Calculated properties

Task: estimate the DFT (r2SCAN) result for cesium strontium iodide (Cmcm).
Answer: net spin moment 0.00 μ_B/atom

Task: estimate the DFT (r2SCAN) result for cobalt iron telluride (CoFe2Te3) (Pmmn).
Answer: ρ_calc 5.87 g cm⁻³, energy relative to competing phases 49 meV atom⁻¹ and cohesive energy (E_coh) 3.58 eV atom⁻¹

Task: estimate the DFT (r2SCAN) result for a (110)-oriented Gd2Te2O7 surface (Fd-3m) (remark: perhaps lowered by a distortion).
Answer: surface energy per unit area 0.12 J/m^2

Q: What does HSE06 with independent particles give for magnesium palladium oxide (MgPdO3) (R3c)?
A: The ε∞ (HSE06-IPA) is 7.44 and the α_HSE06(193 nm) is 109.54 per μm.

Q: What does G0W0 from r²SCAN (with r²SCAN's spin-orbit coupling added) give for MoTeSe (P63mc)?
A: The calculated min. direct gap (G0W0, incl. SOC) is 1.46 eV and the calculated direct QP gap minus fundamental QP gap (G_0W_0, SOC included) is 0.44 eV.

Task: estimate the DFT (r2SCAN) result for CaCuTeF (P4/nmm).
Answer: net spin moment 0.00 μ_B/atom

Q: What does Boltzmann equation in r²SCAN+U give for rhodium vanadium oxide (Rh3VO6) (R3) (temperature: 300)?
A: The mean phonon Γ/ω at 300 K (r2SCAN+U BTE) is 0.61 % and the relative contribution of phonon coherences to the lattice thermal conductivity at 300 K (BTE, r2SCAN+U) is 0.35 %.

Task: estimate the DFT (r2SCAN) result for the Mg-Ni-Pd compound Mg6NiPd5 (P-3m1).
Answer: energy width of the hyperbolic regime 0.00 eV, C*ab 11, CIELAB lightness 84, red–green coordinate a* 0.00, CIELAB yellow-blue coordinate b* 11 and minimum plasma energy over polarizations 6.82 eV